DFT results

Sc<sub>3</sub>AsSe [P4/nmm, no. 129] was studied in PBEsol, where its shear modulus equals 54 GPa and its Young's modulus equals 135 GPa.